First-principles data

Compound; Space group; Theory; Calculated onset–gap separation (E_onset − E_gap) [eV]; Threshold energy for direct absorption of 10 per micrometer [eV]; Direct absorption coefficient at 589 nm [per μm]; Ideal solar conversion efficiency of a 0.5 micron thick PV cell without phonon-assisted absorption [%]
Na2NiPuO6; P21/c; r2SCAN+U shifted to the HSE06 gap; 0.09; 1.80; 23; 30.6
BaYCuTeS2; Cmcm; r2SCAN+rVV10 shifted to the HSE06 gap; 1.03; 3.41; 0.61; 12.5
CsCdAuTe2; Cmme; r2SCAN+rVV10 shifted to the HSE06 gap; 0.32; 3.21; 0.00; 5.7
LaBi2O4At; P4/mmm; r2SCAN shifted to the HSE06 gap; 0.56; 3.14; 6.1; 16.8